Simulation summary

Crystal, Case, Functional, Remark, Result
"dried amorphous SiO2 surface with strained, exposed Si and a free OH density of 1.4 nm⁻²", "C atom (in C3H8N; bonded to 3 H and N) of reacted Zr(NEtMe)4 (split into C9H24N3Zr (on O and Si) and C3H8N (on Si)), at a coverage of 0.69/nm²", HSE06 ΔSCF on r2SCAN+rVV10 geometries, "not checked against measurements; one small patch, and a learned potential made the glass; the surface is metastable, as it has a lower form; other products may be lower", shift in C 1s binding energy from C bonded to 3 H and N in gas-phase Zr(NEtMe)4 (mean over 4 atoms) -0.40 eV
adsorbate-free Cu (111) facet, "C atom (bonded to 2 H and 2 C) of intact adsorbed (3-aminopropyl)triethoxysilane, at a coverage of 0.67/nm²", PBEsol ΔSCF on r2SCAN+rVV10 geometries, not checked against measurements, "core-level C 1s binding-energy shift (relative to C bonded to 2 H and 2 C in gaseous APTES, after adding the adsorbate-free surface's work function) -0.47 eV"
4H-silicon carbide, "substitutional rhenium impurity at the silicon site, 4H polytype, charge -1, on the Si site with 4 C at 1.89 to 1.90 Å, atom: C with 3 Si at 1.83 Å and 1 Re at 2.03 Å, 2.0 Å from the defect", r2SCAN ΔSCF, such values missed their lab check, ΔEB(C 1s) relative to the same site in the perfect lattice -0.91 eV; C 1s core-level binding energy shift relative to the average over C sites in the perfect crystal -0.93 eV; initial-state C 1s binding-energy shift with respect to the corresponding site in the pristine crystal -0.73 eV; final-state contribution to the C 1s core-level shift relative to the same site in the perfect crystal -0.18 eV
hydroxylated rutile-phase SnO2(110) with 4.7 on-top OH and 4.7 bridging OH per square nanometre, "C atom (in C2H3O2; bonded to 2 O and C) of the adsorbed product of the step OH* + AcOH → OAc* + H2O, at a coverage of 0.78/nm²", HSE06 ΔSCF on r2SCAN+rVV10 geometries, not checked against measurements; the product may have lower forms, C 1s core-electron binding energy shift (ΔCEBE) relative to C bound to 2 O and C in an isolated AcOH molecule -1.26 eV
adsorbate-free W (110) facet, "C atom (in CH3; bonded to 3 H, and to 3 W of the surface) of the adsorbed product of the step AlMe2(OiPr) → AlMe(OiPr)* + Me*, at a coverage of 0.88/nm²", PBEsol ΔSCF on r2SCAN+rVV10 geometries, not checked against measurements; the product may have lower forms, "ΔBE (C 1s, adsorbate-free surface WF added) vs. C bonded to 3 H and Al in the gas-phase DMAI monomer, AlMe2(OiPr) -0.17 eV"
adsorbate-free Pd (111) facet, "C atom (bonded to 2 O and C) of intact adsorbed acetic acid, at a coverage of 0.95/nm²", PBEsol ΔSCF on r2SCAN+rVV10 geometries, not checked against measurements, vacuum-referenced C 1s binding-energy shift (work function of the adsorbate-free surface added) vs. gas-phase AcOH (C bonded to 2 O and C) -2.17 eV
hydroxyl-terminated bixbyite In2O3(111) with 3.4 bridging OH groups per square nanometer, "C atom (in C4H13N2OSn; bonded to 3 H and N; one of 4 alike) of the adsorbed product of the step O-Sn(NMe2)3* + H2O → O-Sn(NMe2)2(OH)* + HNMe2 (earlier: Sn(NMe2)4 binds at O-H and loses NMe2 as HNMe2), at a coverage of 0.56/nm²", HSE06 ΔSCF on r2SCAN+rVV10 geometries, not checked against measurements; the product may have lower forms, carbon 1s binding energy minus that of carbon bonded to 3 hydrogen atoms and one nitrogen atom in gaseous Sn(NMe2)4 -1.23 eV
clean β-Ga2O3(010) surface, "C atom (in C4F5; bonded to 2 F and C, and to Ga of the surface) of reacted hexafluorobutadiene (split into F (on Ga) and C4F5 (on Ga and O)), at a coverage of 0.73/nm²", r2SCAN ΔSCF on r2SCAN+rVV10 geometries, "not checked against measurements; the surface is metastable, as it has a lower form; other products may be lower", "C 1s core-electron binding energy shift (ΔCEBE) relative to C bound to 2 F and C in an isolated C4F6 molecule -2.23 eV; C 1s chemical shift in the initial-state approximation, referenced to carbon bonded to 2 F and one C in the free C4F6 molecule -0.75 eV; final-state contribution to the C 1s core-level shift relative to C bonded to 2 F and C in gas-phase C4F6 -1.48 eV"
hydroxylated m-HfO2(-111) slab with 2.3 singly coordinated and 2.3 bridge-bonded OH groups per nm² of surface, "C atom (in C9H21O3Ti; bonded to H, O and 2 C; one of 3 alike) of the adsorbed product of the step O-H* + Ti(OiPr)4 → O-Ti(OiPr)3* + iPrOH, at a coverage of 0.76/nm²", PBEsol ΔSCF on r2SCAN+rVV10 geometries, not checked against measurements; the product may have lower forms, "core-level C 1s binding-energy shift (relative to C bonded to H, O and 2 C in gaseous Ti(OiPr)4) -0.32 eV"
bare monoclinic ZrO2(-111), "C atom (bonded to 2 H, C and Ga, and to Zr of the surface) of intact adsorbed GaEt3, coverage 0.75 per nm²", PBEsol ΔSCF on r2SCAN+rVV10 geometries, not checked against measurements, "C 1s BE shift from C bonded to 2 H, C and Ga in gaseous GaEt3 -0.91 eV"
SiO2 on 4H-SiC(0001) and (000-1), C atom (bonded to 4 Si at 1.87 to 1.88 Å; 3.2 Å from the defect's centre; 3.8 Å into the 4H-SiC from the interface at the Si face (0001) of 4H-SiC) at a C vacancy (charge 0; 6.4 Å into the 4H-SiC from the interface at the Si face (0001) of 4H-SiC) in a stack, r2SCAN ΔSCF on HSE06 geometries, atoms' shifts narrowly missed their lab check; one small model of the interface, C 1s core-level shift (CLS) referenced to the same atom in the defect-free cell -0.12 eV
hydroxylated α-Al2O3(0001) surface with 15.3 bridging OH groups per nm², "C atom (in C4H10AlO4; bonded to 3 H and C; one of 2 alike) of the adsorbed product of the step O-AlMe(OiPr)* + O3 → O-AlMe(OCMe2-OOOH)* (earlier: AlMe2(OiPr) monomer binds at O-H and loses Me as CH4), at a coverage of 0.73/nm²", PBEsol ΔSCF on r2SCAN+rVV10 geometries, not checked against measurements; the product may have lower forms, carbon 1s core-electron binding energy shift (ΔCEBE) relative to C bonded to 3 H and one C in gaseous (CH3)2AlOCH(CH3)2 -1.27 eV